Computed values

According to r2SCAN, delafossite CuAlO2 [R-3m] (temperature: 300, grain: 20) has a phonon thermal conductivity κ_ph in the direction where it is highest, from the Boltzmann equation with r2SCAN at 300 K of 75.89 W m-1 K-1, a smallest eigenvalue of the κ_L tensor at 300 K (r2SCAN-BTE) of 56.37 W m-1 K-1, a lattice thermal conductivity anisotropy ratio κ_max/κ_min at 300 K (BTE, r2SCAN) of 1.35, a κ_L (avg., isotopically pure, 300 K, r2SCAN-BTE) of 63.83 W m-1 K-1, a mean fractional phonon linewidth at T = 300 K from r²SCAN Boltzmann transport calculations of 2.0 % and an off-diagonal fraction κ_OD/κ_L at 300 K (BTE, r2SCAN) of 0.0 %.
According to r2SCAN, CuCs2P [Cmcm, no. 63] (temperature: 300) has a phonon thermal conductivity κ_ph in the direction where it is highest, from the Boltzmann equation with r2SCAN at 300 K of 0.74 W m-1 K-1, a smallest eigenvalue of the κ_L tensor at 300 K (r2SCAN-BTE) of 0.54 W m-1 K-1, a lattice thermal conductivity anisotropy ratio κ_max/κ_min at 300 K (BTE, r2SCAN) of 1.38, a κ_L (avg., isotopically pure, 300 K, r2SCAN-BTE) of 0.61 W m-1 K-1, an average frequency-normalised phonon broadening at 300 K at the r2SCAN level of 6.6 % and a relative coherence contribution to the lattice thermal conductivity at 300 K (r2SCAN) of 22 %.
According to r2SCAN, TaNdO4 [P2_1/c, no. 14] (temperature: 300) has a phonon thermal conductivity κ_ph in the direction where it is highest, from the Boltzmann equation with r2SCAN at 300 K of 3.95 W m-1 K-1, a κ_L (avg., isotopically pure, 300 K, r2SCAN-BTE) of 3.08 W m-1 K-1, a Γ_4ph/Γ_total of heat-carrying phonons at 300 K (r2SCAN, BTE) of 11 % and a r2SCAN BTE mean free path Λ_50 at 50% thermal conductivity accumulation at 300 K of 9.9 nm.
According to r2SCAN+rVV10, Tl3LaCu2S4 [C2/m] (temperature: 300) has a phonon thermal conductivity κ_ph in the direction where it is highest, from the Boltzmann equation with r2SCAN at 300 K of 0.75 W m-1 K-1, a smallest eigenvalue of the κ_L tensor at 300 K (r2SCAN-BTE) of 0.33 W m-1 K-1, a lattice thermal conductivity anisotropy ratio κ_max/κ_min at 300 K (BTE, r2SCAN) of 2.25, a κ_L (avg., isotopically pure, 300 K, r2SCAN-BTE) of 0.49 W m-1 K-1, an average frequency-normalised phonon broadening at 300 K from r2SCAN including dispersion interactions of 6.6 % and an off-diagonal share of the phonon thermal conductivity at 300 K (r2SCAN including dispersion interactions) of 32 %.